First-principles data

Crystal; Symmetry; Functional; Remark; Result
NaAuBr3; C2/m; revTPSS; doubtful: it includes the strain energy of another functional's geometry; formation energy from the elements -0.73 eV atom⁻¹
SnSiO4; Cmmm; GGA-PBE; -; volume per atom 10.3 Å3/atom
rhombohedral scandium oxide; R-3c, No. 167; r2SCAN+rVV10; -; energy relative to the Pna21 phase -64.42 meV/atom
monoclinic Ni4HfCaSi4; C2/m, No. 12; GGA-PBEsol; -; "shortest center-to-vertex distance in the Ni coordination polyhedron 2.223 angstrom; distance from Ni to its farthest first-shell neighbor 2.322 angstrom"